| Formula | Space group | Method | Result |
|---|---|---|---|
| RbCH4 | Pnma | r2SCAN+rVV10 | unscreened Drude ħω_p 2.61 eV; minimum unscreened plasma energy over polarizations 0.75 eV; ħω of the lowest plasmon 2.46 eV; threshold photon energy ħω_ib for interband absorption 12.23 eV; photon-energy span of the clear window above the plasmon 9.77 eV; localized surface plasmon resonance quality factor −ε1/ε2 at 633 nm 4.5 |
| Mg14CoFeO16 | Pmmm | HSE | theoretical band gap 3.32 eV |